Simulation summary

We ran r²SCAN on C1 Mo2 N1 Ti2 [I-4m2, No. 119] ((100) in-plane biaxial strain of +2.4%) and found that its density of electronic states g(E) within roughly 0.2 eV on either side of the Fermi level is 0.745 states/eV per atom, its elastic strain energy is 15.69 meV atom⁻¹ and its mean in-plane stress (negative in compression) is 8.358 GPa.
We ran vdW-DF-C09 on Ga1 Ge2 Sb1 Te5 [P3m1, No. 156] ((0001) in-plane biaxial strain of -2%) and found that its density of electronic states g(E) within roughly 0.2 eV on either side of the Fermi level is 0.312 states/eV per atom, its elastic strain energy is 5.560 meV atom⁻¹ and its mean in-plane stress (negative in compression) is -1.581 GPa.
When the hafnium titanium nitride Hf4TiN5 [C2/m, No. 12] is calculated with GGA-PBEsol, the density of electronic states g(E) within roughly 0.2 eV on either side of the Fermi level is 0.351 states/eV per atom.
When As1 Ga1 P1 Sb1 [R3m, No. 160] is calculated with GGA-PBEsol, the density of electronic states g(E) within roughly 0.2 eV on either side of the Fermi level is 0.151 states/eV per atom and the average electron speed at the Fermi level is 5.032 10⁵ m/s.
We ran GGA-PBE on the tantalum titanium carbide TaTiC2 [P4/mmm, No. 123] (under uniaxial strain of +0.8% in the [100] direction) and found that its density of electronic states g(E) within roughly 0.2 eV on either side of the Fermi level is 0.301 states/eV per atom, its average electron speed at the Fermi level is 6.933 10⁵ m/s, its elastic strain energy is 1.015 meV atom⁻¹ and its stress along the uniaxial loading direction (positive for tension) is 4.001 GPa.
We ran GGA-PBEsol on the zirconium nitride ZrN [P6_3/mmc, No. 194] and found that its density of electronic states g(E) within roughly 0.2 eV on either side of the Fermi level is 0.271 states/eV per atom.
When TaSi4C5 [P3m1] is calculated with GGA-PBE, the density of electronic states g(E) within roughly 0.2 eV on either side of the Fermi level is 0.267 states/eV per atom.
We ran GGA-PBE on the W-Mo compound W3Mo [R-3m, No. 166] ((0001) in-plane biaxial strain of +1%) and found that its density of electronic states g(E) within roughly 0.2 eV on either side of the Fermi level is 0.499 states/eV per atom, its average electron speed at the Fermi level is 7.561 10⁵ m/s, its elastic strain energy is 4.881 meV atom⁻¹ and its mean in-plane stress (negative in compression) is 5.012 GPa.
When NiSi [Pnma] (on the lattice of NiGe) is calculated with AM05, the density of electronic states g(E) within roughly 0.2 eV on either side of the Fermi level is 0.281 states/eV per atom.
When Laves phase KBi2 ((001) in-plane biaxial strain of +3.6%) is calculated with r²SCAN (remark: doubtful), the density of electronic states g(E) within roughly 0.2 eV on either side of the Fermi level is 0.580 states/eV per atom.
When the Ti-Ni-Al compound TiNiAl2 [Pmc2_1, No. 26] ((100) in-plane biaxial strain of +1%) is calculated with GGA-PBE, the density of electronic states g(E) within roughly 0.2 eV on either side of the Fermi level is 0.811 states/eV per atom, the elastic strain energy is 1.690 meV atom⁻¹ and the mean in-plane stress (negative in compression) is 1.944 GPa.
We ran GGA-PBEsol on the Ti-Ta compound TiTa [Pm-3m, No. 221] and found that its density of electronic states g(E) within roughly 0.2 eV on either side of the Fermi level is 2.058 states/eV per atom and its average electron speed at the Fermi level is 3.655 10⁵ m/s.
We ran DFT-LDA on V3GeN [Cmcm] (at 2.5 GPa) and found that its density of electronic states g(E) within roughly 0.2 eV on either side of the Fermi level is 0.764 states/eV per atom.
We ran r²SCAN on fluorite-type CoSi2 [Fm-3m, No. 225] ((001) in-plane biaxial strain of -0.8%) and found that its density of electronic states g(E) within roughly 0.2 eV on either side of the Fermi level is 0.320 states/eV per atom, its average electron speed at the Fermi level is 7.847 10⁵ m/s, its elastic strain energy is 1.026 meV atom⁻¹ and its mean in-plane stress (negative in compression) is -1.681 GPa.
When Mg [C2/m] is calculated with GGA-PBEsol (remark: doubtful), the density of electronic states g(E) within roughly 0.2 eV on either side of the Fermi level is 0.446 states/eV per atom and the average electron speed at the Fermi level is 8.948 10⁵ m/s.
When CrMnO4 [Cmmm] is calculated with GGA-PBEsol, the density of electronic states g(E) within roughly 0.2 eV on either side of the Fermi level is 0.351 states/eV per atom, the spin polarization near EF is -68.04 % and the maximum site-projected spin moment is 2.403 Bohr magnetons.
When β-MoGe2 [I4/mmm, No. 139] (+3.6% [100]/[001] shear strain) is calculated with r²SCAN, the density of electronic states g(E) within roughly 0.2 eV on either side of the Fermi level is 0.167 states/eV per atom, the average electron speed at the Fermi level is 4.234 10⁵ m/s, the elastic strain energy is 9.809 meV atom⁻¹ and the shear stress is 5.762 GPa.
When a sheet of TaVS2Se2 is calculated with GGA-PBE (remark: doubtful), the density of electronic states g(E) within roughly 0.2 eV on either side of the Fermi level is 0.468 states/eV per atom.
When the hafnium molybdenum nitride HfMoN2 [P-3m1, No. 164] is calculated with SCAN, the density of electronic states g(E) within roughly 0.2 eV on either side of the Fermi level is 0.308 states/eV per atom.
We ran GGA-PBE on the nickel cadmium aluminum carbide Ni6CdAlC2 [P4/mmm, No. 123] (same cell size and shape as Ni6ZnAlC2) and found that its density of electronic states g(E) within roughly 0.2 eV on either side of the Fermi level is 0.529 states/eV per atom.
When zinc-blende FeN [F-43m, No. 216] (under uniaxial strain of +1.6% in the [110] direction) is calculated with GGA-PBE, the density of electronic states g(E) within roughly 0.2 eV on either side of the Fermi level is 0.659 states/eV per atom, the average electron speed at the Fermi level is 3.615 10⁵ m/s, the elastic strain energy is 1.740 meV atom⁻¹ and the stress along the uniaxial loading direction (positive for tension) is 3.752 GPa.
We ran MS2 on HfC [P63/mmc] and found that its density of electronic states g(E) within roughly 0.2 eV on either side of the Fermi level is 0.217 states/eV per atom.
When WCrP2I2 [P-6m2] (on the lattice of WMoP2I2) is calculated with DFT-LDA (remark: doubtful), the density of electronic states g(E) within roughly 0.2 eV on either side of the Fermi level is 0.600 states/eV per atom.
We ran DFT-LDA on the Fe-Co-Mn-Ni compound FeCoMnNi [Pmmm, No. 47] (same cell size and shape as FeCoPtNi) and found that its density of electronic states g(E) within roughly 0.2 eV on either side of the Fermi level is 1.782 states/eV per atom, its average electron speed at the Fermi level is 2.139 10⁵ m/s, its spin polarization near EF is 23.82 % and its maximum site-projected spin moment is 1.994 Bohr magnetons.
We ran GGA-PBEsol on Ge1 Ir1 Ni1 Si1 [Pm, No. 6] ((001) in-plane biaxial strain of -0.75%) and found that its density of electronic states g(E) within roughly 0.2 eV on either side of the Fermi level is 0.342 states/eV per atom, its elastic strain energy is 1.507 meV atom⁻¹ and its mean in-plane stress (negative in compression) is -2.253 GPa.
When C1 Ge2 Si2 Sn1 [Imm2, No. 44] is calculated with GGA-PBEsol (remark: doubtful: the k-mesh, or the interpolation on it, may be too coarse), the density of electronic states g(E) within roughly 0.2 eV on either side of the Fermi level is 0.237 states/eV per atom.
When rock-salt TiN (under uniaxial strain of +2% in the [001] direction) is calculated with PW91, the density of electronic states g(E) within roughly 0.2 eV on either side of the Fermi level is 0.438 states/eV per atom, the average electron speed at the Fermi level is 6.810 10⁵ m/s, the elastic strain energy is 5.742 meV atom⁻¹ and the stress along the uniaxial loading direction (positive for tension) is 9.448 GPa.
We ran GGA-PBE on the tungsten titanium oxide WTiO4 [I-4m2, No. 119] ((001) in-plane biaxial strain of -1%) and found that its density of electronic states g(E) within roughly 0.2 eV on either side of the Fermi level is 0.311 states/eV per atom, its elastic strain energy is 4.812 meV atom⁻¹ and its mean in-plane stress (negative in compression) is -7.154 GPa.
When the lanthanum gold antimonide La2Au3Sb [Pmm2, No. 25] ((001) in-plane biaxial strain of +1%) is calculated with GGA-PBEsol, the density of electronic states g(E) within roughly 0.2 eV on either side of the Fermi level is 0.543 states/eV per atom.
We ran GGA-PBE on rutile VO2 and found that its density of electronic states g(E) within roughly 0.2 eV on either side of the Fermi level is 0.512 states/eV per atom, its spin polarization near EF is 96.16 % and its maximum site-projected spin moment is 0.833 Bohr magnetons.
When the zirconium tantalum chloride ZrTaCl6 [Fm-3m, No. 225] is calculated with LDA (VWN), the density of electronic states g(E) within roughly 0.2 eV on either side of the Fermi level is 0.521 states/eV per atom.
When C4 Si3 Ta1 [P3m1, No. 156] (under uniaxial strain of +0.8% in the [0001] direction) is calculated with GFN1-xTB (tight binding), the density of electronic states g(E) within roughly 0.2 eV on either side of the Fermi level is 0.458 states/eV per atom, the elastic strain energy is 0.788 meV atom⁻¹ and the stress along the uniaxial loading direction (positive for tension) is 2.581 GPa.